DFT results

Compound; Symmetry; Functional; Maximum phonon frequency at Γ with the non-analytical term correction [cm⁻¹]
ZnWO4; P2/c, no. 13; B3LYP; 904